crystal; symmetry; system; method; remark; result
CoPt2Ni3; P-3m1; (10-10) surface, 4.6 Å film; DFT (r2SCAN); -; surface energy 2.04 J/m²
HfIrSn (110); F-43m; 8.9 Å film; PET-OMat-S (machine-learned potential); -; surface energy 1.31 J/m²
RuIr2Cu2Al4 (100); I-4m2; 6.1 Å film; DFT (PBEsol); -; surface energy 0.92 J/m²
HfZr2SiC4; P3m1; -; DFT (PBEsol); -; calculated band gap 0.60 eV
Cd4SnS4Se (11-20); R3m; 7.8 Å film; DFT-LDA; -; ionization potential 5.05 eV
Rh7Pt2; P-31m; -; DFT (r2SCAN); -; formation energy -0.01 eV per atom
TaV3Mn2Os2; I4mm; -; MS-PBEl; doubtful: it includes the strain energy of another functional's geometry; energy of mixing from Ta2MnOs and V2MnOs in the P4/mmm structure 28.29 meV/atom
Ga2Al2TeSe3; P3m1; neutral missing aluminum atom (VAl) (site 2 of 4), 48-atom cell; vdW-DF2; -; "calculated widest gap near the Fermi level 0.554 eV; calculated gap between filled and empty levels 0.000 eV"
CaLaPdAu (110); F-43m; 5.1 Å film; DFT (PBEsol); -; surface energy 0.75 J/m²
Fr4OCl2 (100); I4/mmm; 5.8 Å film; N12; doubtful: it includes the strain energy of another functional's geometry; surface energy 0.00 J/m²
Si5C3; I-42m; -; DFT (r2SCAN); -; "shear modulus (Hill average) 143.3 GPa; Young's modulus (Hill average) 336.9 GPa; elastic constant C11 315.5 GPa; elastic constant C12 102.2 GPa; elastic constant C13 105.0 GPa; elastic constant C33 301.8 GPa"
TaNbSn (100); I4mm; 8.8 Å film; DFT (PBEsol); -; surface energy 2.27 J/m²
MnMoP2; P63/mmc; -; DFT (PBEsol); -; "lattice constant a 3.204 Å; lattice constant c 11.77 Å; density 6.757 g/cm³; mean distance to the nearest neighbour 2.329 Å; shortest distance between two atoms 2.292 Å"
niobium diboride (NbB2); P-3m1; tungsten atom occupying a niobium lattice site (WNb), 1 in 18; hybrid DFT (HSE06); -; density of states within about 0.4 eV of the Fermi level 0.296 states/eV per atom
GaAlNAs; Cm; lead atom occupying a gallium lattice site (PbGa) (next to 3 N), 1 in 9; DFT (r2SCAN); -; substitution energy 1.88 eV
Mg3In2Sn3; P-1; Cd substituting for Sn (next to 4 In, 6 Mg and 2 Sn), 1 in 12; DFT (PBEsol); -; "lattice constant a 4.295 Å; lattice constant b 4.489 Å; lattice constant c 10.33 Å; mean distance from the doped site to its 12 nearest neighbours 3.194 Å; change in volume per atom -0.582 %"